{"formula": "Si on As's site with added H near the interface of Al2O3 on As-terminated In0.5Ga0.5As(001)", "case": "at a depth of 3.8 Å in In0.5Ga0.5As, measured from interface 1 between its upper As-terminated (001) face and Al2O3", "xc": "r2SCAN", "remark": "one site in one model; shallow levels aren't counted", "lowest-energy charge state over the entire In0.5Ga0.5As bandgap [e]": 0.00}
{"formula": "As vacancy near the interface of pseudomorphic In0.5Ga0.5As on InP(001)", "case": "In0.5Ga0.5As side of interface 1, d = 6.6 Å, NN = 2 Ga + 2 In", "xc": "HISS", "remark": "one site in one model; shallow levels aren't counted", "lowest-energy charge state over the entire In0.5Ga0.5As bandgap [e]": 1}